Computed values

amorphous WO₃ with 4.1 OH/nm² (model of the native oxide on W), reaction O-H* + HfCl4 → O-HfCl3* + HCl at a full inhibitor layer of (dimethylamino)trimethylsilane (bound by SiMe3(NMe2) + H* → SiC3H9* + C2H7N; 2.7 per nm²), slab cell with a surface area of 1.46 nm² by optB88-vdW//r2SCAN+rVV10 (remark: not checked against measurements; one patch of a glass that a learned potential made) => reaction energy from the separated reactants to the separated products 1.12 eV
Si(100)-(2×1), with one H on each dimer atom, etch step H(g) → H (on its neighbour Ge), with the surface's Si-Ge parted (the first reaction of H• near the Si-Ge back bond of (*Ge)2(*GeH)SiH; Ge in place of three of the site's Si neighbours), 1.18 nm² cell by rev-vdW-DF2//r2SCAN+rVV10 (remark: not checked against measurements) => reaction energy relative to the separated reactants -0.98 eV
clean TiSi₂(001) with the C54 structure, reaction [C4H9S]* + Hf(NMe2)4 → NMe2* + [C4H9S]Hf(NMe2)3 (Hf(NMe2)4 = tetrakis(dimethylamido)hafnium) at a full inhibitor layer of butanethiol (bound by BuSH → C4H9S* + H*; 5.1 per nm²), less one molecule per cell,, slab cell with a surface area of 1.57 nm² by rev-vdW-DF2//r2SCAN+rVV10 (remark: not checked against measurements; the slab has a lower form) => reaction energy from the separated reactants to the separated products 1.15 eV
reaction Si(CH3)(OC(CH3)(CHC(CH3)(O)))* → acac* + SiCH3* on Co(0001), acac: acetylacetonate by optB88-vdW//rev-vdW-DF2 (remark: not checked against measurements) => energy change of the surface reaction, each species adsorbed on its own 0.18 eV